the MnCd₄S₄Se(100) surface (I-4, #82) (18.3 Å film) was studied in DFT-r2SCAN, where its largest atomic spin magnetic moment equals 4.374 μ_B.
Within DFT-PBEsol, NiPdK₂H₆ (P-3m1, #164) is found to have a K0 of 30 GPa.
Within r²SCAN+rVV10, a two-dimensional structure of tin selenide (SnSe) (P2₁/m, #11) (1 layer) is found to have a formation energy from the elements of -0.3 eV atom⁻¹.
Measurements on C (Fd-3m) find a refractive index of 2.417 (diamond, white light). Within TASK, diamond (carbon) is found to have an absorption edge at α = 10 μm⁻¹ of 5.854 eV, a reflectivity at 589 nm of 16.65 %, a n(589 nm) of 2.378, an extinction coefficient κ (λ = 589 nm) of 0.000, a n(193 nm) of 2.822 and an extinction coefficient κ (λ = 193 nm) of 0.292.
CoW₂ (I4/mcm, #140) was studied in DFT-PBEsol, where its density of states N(E) averaged over approximately EF ± 0.2 eV equals 0.855 states/eV per atom.
The (0001) surface of Ag3ZnIn3 (P63/mmc) (11.1 Å film) was studied in DFT-r2SCAN, where its average nearest-neighbor distance equals 2.767 Å, its slab thickness between the outermost nuclei equals 9.169 Å and its minimum distance between any two atoms equals 2.699 Å.
Within DFT-r2SCAN, Bi substituting for S in Ga2S2Te (I41md) (1 in 16) is found to have a lattice parameter a of 7.162 Å, a c-axis lattice parameter of 10.41 Å, an avg. dopant–NN distance (3 neighbors) of 2.761 Å and a relative variation of the volume per atom of 2.364 %.
La substituting for Sr in SrPt2Si (P3212) (1 in 9) was studied in DFT-r2SCAN, where its density of states N(E) averaged over approximately EF ± 0.4 eV equals 0.371 states/eV per atom.
the Ag₄Au₄Pd(001) surface (I4/mmm, #139) (4.0 Å film) was studied in EAM (force field), where its surface formation energy equals 1.1 J m⁻².
Within r²SCAN+rVV10, Al substituting for Cu (AlCu) in orthorhombic CuSrO₂ (1 in 8) is found to have a density of states N(E) averaged over approximately EF ± 0.4 eV of 0.221 states/eV per atom.
Within BEEF-vdW, Cu₅Pd₆Ge (Cmmm, #65) is found to have a density of states N(E) averaged over approximately EF ± 0.4 eV of 0.275 states/eV per atom.
Within EAM (force field), Pt₃NiFe₄ (I4/mmm, #139) is found to have a K0 of 188 GPa.